MoFeB2 (space group Amm2) | r2SCAN meta-GGA | Mo 4d orbital occupancy per atom 5.2 | E<sub>F</sub>-referenced center of mass of the occupied Mo 4d partial DOS -3.78 eV | Fe 3d orbital occupancy per atom 6.6 | E<sub>F</sub>-referenced center of mass of the occupied Fe 3d partial DOS -3.19 eV | B 2p orbital occupancy per atom 2.6 | E<sub>F</sub>-referenced center of mass of the occupied B 2p partial DOS -5.42 eV
Mn<sub>3</sub>B<sub>4</sub> (space group Immm) | r2SCAN meta-GGA | plasma frequency ω<sub>p</sub> 3.81 eV | rms electron group velocity at E<sub>F</sub> 4.19 ×10⁵ m/s | λ × ρ<sub>0</sub> 15.1 ×10⁻¹⁶ Ω m² | lowest plasma frequency ω<sub>p</sub> 2.99 eV | ħω_p (max) 4.26 eV | resistivity–mean free path product along the best axis 12.3 ×10⁻¹⁶ Ω m²
SrIn2P2 (space group P63/mmc) | r2SCAN+rVV10 | magnitude of C<sub>Q</sub>(In) 195 MHz | highest In NQR frequency 32.6 MHz | principal EFG component V<sub>zz</sub> at the P site -2.93 ×10²¹ V/m² | EFG asymmetry (P) 0.00
V2FeCoIr2Al2 (space group P-4m2) | r2SCAN meta-GGA | V magnetic moment 0.52 μ_B | Fe magnetic moment -2.31 μ_B | Co magnetic moment 1.62 μ_B
Ag<sub>2</sub>OsBr<sub>6</sub> (space group R-3) | r2SCAN+rVV10 shifted to the HSE06 gap | ordinary refractive index at 589 nm 1.81 | index of refraction along c at a wavelength of 589 nm 2.16
CaLa<sub>3</sub>Pt<sub>3</sub> (space group R-3) | r2SCAN meta-GGA | density of states at the Fermi level 0.71 per eV per atom
Sc6Au2ON (space group Fm-3m) | r2SCAN meta-GGA | 400–700 nm absorption cross section per volume of a sphere in water in the small-particle limit 21 μm²/μm³ | 700–1350 nm absorption cross section per volume of a sphere in water in the small-particle limit 6.4 μm²/μm³
Ta<sub>3</sub>Mn<sub>2</sub>Fe (space group P4/mmm) | r2SCAN+SOC | MCA constant 3.72 MJ/m³ | magnetocrystalline anisotropy energy 2.0 meV per magnetic atom | spin magnetization 0.11 T
Y3RuAl3Ge2 (space group P-62m) | r2SCAN meta-GGA | unscreened intraband plasma energy 1.70 eV | minimum unscreened plasma energy over polarizations 1.44 eV | lowest plasmon energy 15.37 eV | solar absorptance α<sub>s</sub> (opaque) 52 % | T<sub>vis</sub> of a 10 nm film 24 % | hyperbolic spectral bandwidth Δ(ħω) 0.00 eV
Sr2Zn15In2 (space group R-3m) | r2SCAN meta-GGA | real part of the relative permittivity at 633 nm -19 | imaginary dielectric function ε<sub>2</sub>(633 nm) 40
LaAgIn<sub>2</sub> (space group Cmcm) | r2SCAN meta-GGA | interband contribution to ε<sub>2</sub> at 3 eV 13 | interband contribution to ε<sub>2</sub> at 5 eV 5.9
CaZn<sub>5</sub>Ga<sub>7</sub> (space group Imm2) | r2SCAN meta-GGA | principal EFG component V<sub>zz</sub> at the Ca site -0.37 ×10²¹ V/m² | EFG asymmetry (Ca) 0.36 | magnitude of C<sub>Q</sub>(Ca) 0.362 MHz | highest Ca NQR frequency 0.076 MHz
K<sub>2</sub>SeO<sub>4</sub> (potassium selenate) (space group Fddd) | r2SCAN meta-GGA | computed E<sub>gap</sub> 4.61 eV
Y<sub>3</sub>Zr<sub>2</sub>NbN<sub>6</sub> (space group C2/m) | r2SCAN meta-GGA | principal EFG component V<sub>zz</sub> at the Zr site 0.45 ×10²¹ V/m² | EFG asymmetry (Zr) 0.34 | magnitude of C<sub>Q</sub>(Zr) 1.93 MHz | highest Zr NQR frequency 0.565 MHz | principal EFG component V<sub>zz</sub> at the Nb site -1.45 ×10²¹ V/m² | EFG asymmetry (Nb) 0.29
Ba5In4 (space group C2/m) | r2SCAN meta-GGA | mean atoms-in-molecules (AIM) basin volume for Ba 35.5 Å3 | mean atoms-in-molecules (AIM) basin volume for In 49.1 Å3
MgAg<sub>2</sub>Au<sub>3</sub> (space group Cmmm) | r2SCAN meta-GGA | density of states at the Fermi energy including spin-orbit interaction 0.28 per eV per atom
BaMn<sub>2</sub>AsP (space group I4mm) | r2SCAN meta-GGA | m*<sub>DOS</sub> (electrons) 0.62 m_0 | effective density of states at the conduction band edge at 300 K 1.2e+19 cm^-3 | gap to the next-higher conduction band in the same spin channel 0.12 eV | hole eff. mass 1.1 m_0 | density-of-states mass m<sub>d</sub>* for holes 1.9 m_0 | N<sub>V</sub> (300 K) 6.3e+19 cm^-3
Zr<sub>2</sub>Sb<sub>2</sub>S<sub>7</sub> (space group Imm2) | HSE06 hybrid DFT | computed smallest direct band-gap energy E<sub>g</sub>,dir 1.66 eV | computed SOC-corrected band gap 1.60 eV | computed direct band gap with SOC 1.66 eV
Ba<sub>2</sub>PdSe (space group Cmcm) | r2SCAN+rVV10 | ΔH<sub>f</sub> -1.43 eV/atom
TiPd<sub>2</sub>Al<sub>3</sub> (space group P4/mmm) | r2SCAN meta-GGA | mean Bader effective charge Q<sub>B</sub> of Ti 0.79 e | mean Bader effective charge Q<sub>B</sub> of Pd -1.87 e | mean Bader effective charge Q<sub>B</sub> of Al 0.98 e
CsK<sub>2</sub>ReO<sub>4</sub> (space group I-4) | r2SCAN meta-GGA | m<sub>n</sub>* parallel to the (001) plane 2.8 m_0
Ba3InSb2O9 (space group P-3m1) | r2SCAN meta-GGA | density of states at the Fermi level 0.049 per eV per atom
MgGaSn<sub>2</sub> (space group Cmmm) | r2SCAN meta-GGA | density of states at the Fermi energy including spin-orbit interaction 0.41 per eV per atom
La<sub>5</sub>AlGe<sub>2</sub> (space group I4/mcm) | r2SCAN meta-GGA | EFG asymmetry (Al) 0.00 | principal EFG component V<sub>zz</sub> at the Ge site 9.40 ×10²¹ V/m² | EFG asymmetry (Ge) 0.24 | magnitude of C<sub>Q</sub>(Ge) 44.5 MHz | highest Ge NQR frequency 7.39 MHz